Computed values

r2SCAN+U with the gap of HSE06, with independent particles run on Ti2O2Te [P42/nmc], gap: HSE06, wavelength: 225, period: 100, width: 30, height: 150 finished: index of refraction of the film at 225 nm = 2.56, imaginary refractive index k of the film at 225 nm = 1.39
r2SCAN+rVV10 with the gap of HSE06, with independent particles run on Hg4As6O11 [C2/c], gap: HSE06, wavelength: 225, period: 100, width: 30, height: 150 finished: index of refraction of the film at 225 nm = 2.45, imaginary refractive index k of the film at 225 nm = 1.03